Computed values

| Crystal | Case | Functional | q_Bader(ads) [e] | ΔΦ_ads [eV] | Largest harmonic frequency of the adsorbed species [1/cm] |
|---|---|---|---|---|---|
| atomic H coadsorbed with 8.9 preadsorbed NH per nm² on Ru(10-15) | A = 1.35 nm² | rev-vdW-DF2 | -0.25 | 0.02 | 1363 |
| N2H4 adsorbate on Ir(111) with a preadsorbed Me-amd density of 2.5 nm⁻² | 1.61 nm² cell, Me-amd: N,N'-dimethylacetamidinate | rev-vdW-DF2 | 0.17 | -0.07 | 3317 |